crystal  space group  system  functional  remark  result
diamond-cubic Ge  Fd-3m  N on Ge's site next to Sn on Ge's site, at the measured lattice, charge -1  r2SCAN  such values missed their lab check; one k-point can split like atoms by about 0.3 eV  Ge 2p core-electron binding energy shift ΔCEBE referenced to defect-free bulk (initial-state model, mean of 2 atoms at a distance of 2.4 Å from the defect centre) 0.11 eV; initial-state Ge 2p core-level binding energy shift relative to the pristine crystal for an atom 2.7 Å from the defect center -0.81 eV; initial-state Ge 2p core-level binding energy shift relative to the pristine crystal for an atom 3.2 Å from the defect center -0.41 eV; Ge 2p core-electron binding energy shift ΔCEBE referenced to defect-free bulk (initial-state model, mean of 2 atoms at a distance of 3.6 Å from the defect centre) -0.18 eV; Ge 2p core-electron binding energy shift ΔCEBE referenced to defect-free bulk (initial-state model, mean of 2 atoms at a distance of 3.8 Å from the defect centre) -0.32 eV; Ge 2p core-electron binding energy shift ΔCEBE referenced to defect-free bulk (initial-state model, mean of 2 atoms at a distance of 3.9 Å from the defect centre) -0.05 eV
zinc-blende SiGe  F-43m  Ta on Si's site, an ordered alloy, charge +1  r2SCAN  such values missed their lab check; one k-point can split like atoms by about 0.3 eV  Ge 2p core-electron binding energy shift ΔCEBE referenced to defect-free bulk (initial-state model, mean of 2 atoms at a distance of 5.5 Å from the defect centre) 0.51 eV